Calculations on H interstitial in an amorphous Ga-Zn mixed oxide (Ga:Zn = 1:2 by moles of metal) (156-atom sample no. 6, Fermi level at the conduction band minimum, against ½H2) with DD-PBE0 (remark: a learned potential made the glass; the activation energy is too high, to judge by measurements) yield a formation energy of the most stable site plus percolation barrier for migration, charge +1 of 1.17 eV. Calculations on the selenium-germanium pair (Se_Si–Ge_Si) in c-silicon (charge +1, spin 1/2, about C3v symmetry, nucleus: Ge with 3 Si at 2.37 to 2.38 Å and 1 Se at 2.66 Å, part of the defect and with the most spin) with PBEsol on HSE06 geometries (remark: probably depends on the cell's size) yield an atomic spin population (Voronoi partitioning) of 0.108 electrons. Calculations on nitrogen replacing oxygen in bixbyite indium sesquioxide [Ia-3, #206] (net spin 0 μB at charge +1 and 1 μB at charge 0) with DD-r2SCAN (remark: one charge is never the lowest (negative U); a lower electronic state was found; such values missed their lab check) yield a lattice relaxation energy in charge state +1, starting from the relaxed structure of charge state 0 of 2.00 eV. With PBEsol, we obtain for Mg on W's site at the 1/2⟨111⟩ 71° mixed dislocation in W [Im-3m] (Burgers vector 1/2⟨111⟩, line along ⟨111⟩, glide plane (110), one defect per 8.2 Å of line) a nearest-neighbor distance of Mg at the dislocation core of 2.74 angstrom, a q_Löwdin(Mg) at the dislocation core of 1.16 e, a lowest-energy site to core center distance of 2.4 angstrom and a Voronoi excess volume of its most favourable core site before segregation of 13.0 %. Calculations on Nb_i migration in molybdenum mononitride (MoN) [Pnma, #62] (axes b < c < a) with r2SCAN yield a QB(Nb, TS) from Bader charge analysis of 1.79 e, a transition-state niobium magnetic moment of 0 Bohr magnetons, a transition-state relaxation volume of 26.6 Å3, a nearest niobium-nitrogen distance at the transition state of 2.12 angstrom and a nearest niobium-molybdenum distance at the transition state of 2.70 angstrom. Calculations on Re diffusion along the coincidence interface between Mo (110) and the Ti-terminated (111) face of TiN (matched at 14:13 surface cells, rotated by 0.8°, TiN strained by 0.2% and -2.7%) with r2SCAN (remark: this method missed its lab check; an idealized interface) yield a Q along [-111] (formation + migration) of 4.31 eV and a Q along [1-12] (formation + migration) of 4.31 eV. With r2SCAN, we obtain for an O atom (bonded to 2 Ga and 1 Zn; 2.77 Å from the defect) at an O vacancy holding one H (charge +1; as H on metal; the missing O was bonded to 2 Ga and 2 Zn; nearest metals Zn at 1.8 Å, Ga at 1.9 Å, Ga at 2.4 Å, Zn at 2.4 Å and Ga at 3.5 Å) in non-crystalline In–Ga–Zn oxide with [In]:[Ga]:[Zn] = 1:3:6 (remark: such values missed their lab check; a learned potential made the glass) a ¹⁷O quadrupolar coupling constant C_Q of 3.73 MHz and an asymmetry parameter η of the electric field gradient tensor of 0.74. Calculations on the reaction Ru(cyclo[CH2CHCHCHCHCH])(PhEt)* → Ru(PhEt)* + cyclo[CH2CHCHCHCHCH]* on Ru(10-15) (PhEt: ethylbenzene) with optB88-vdW//rev-vdW-DF2 (remark: the same calculation in rev-vdW-DF2 missed its lab check; an adsorbate's ring lies on the surface, and has nearly left its metal) yield an activation energy from the adsorbed reactant of 0.19 eV.